{"compound": "Pt(111) (clean surface)", "system": "surface Pt atom (bonded to 9 Pt, and to Ti of the adsorbate; 0.2 Å above the adsorbate-free surface's top heavy atom) beside the adsorbed product of the step Ti(NMe2)4 → Ti(NMe2)3* + NMe2*, coverage 0.94 × 10¹⁴ cm⁻²", "method": "PBEsol ΔSCF on r2SCAN+rVV10 geometries", "remark": "its lab check passed, but had no case like this; the program warned about the relaxation's electronic state; the product may have lower forms", "Pt 4f7/2 binding energy (referenced to the Fermi level, calibrated to one measured line) [eV]": 71.28, "ΔE_B(Pt 4f7/2) relative to the substrate line [eV]": 0.22}